DFT results

Crystal; Space group; Method; Heat of formation [eV/atom]; expt.
Mg2InN; Cmcm, no. 63; r2SCAN meta-GGA; -0.56; -
Sm2MnRhO6; P2_1/c, no. 14; r2SCAN+U; -2.74; -
Ag32O16N16SeS7; P1, no. 1; r2SCANh; 0.00; -
La5Zn3P3O5Br2; R-3m, no. 166; r2SCAN+rVV10; -2.47; -
Li2O; Fm-3m; r2SCAN meta-GGA; -1.98; formation enthalpy -142.4 kcal/mol (fluorite type, 298 K)
KSrIr3Si3; P4/nmm, no. 129; r2SCAN+rVV10; -0.76; -
Ni6GaSi; P4/mmm, no. 123; r2SCAN meta-GGA; -0.36; -
TbEr3Br6; P2/m, no. 10; r2SCAN+rVV10; -1.74; -
NaTa3N4; P-3m1; r2SCAN meta-GGA; -1.06; -
PrLuO3 perovskite; -; r2SCAN meta-GGA; -3.71; -
Ba2Nd2Zn2H; I-4, no. 82; r2SCAN+rVV10; -0.27; -
Mg2PdO4; P1; r2SCAN meta-GGA; -1.94; -
PbSnP4N8; Pc, no. 7; r2SCAN+rVV10; -0.52; -
Hf3InPbB2N; R3m, no. 160; r2SCAN meta-GGA; -0.88; -
Cu5Sn4; C2; r2SCAN meta-GGA; 0.04; -
NaLiCd2Al2F12; P321; r2SCAN+rVV10; -3.28; -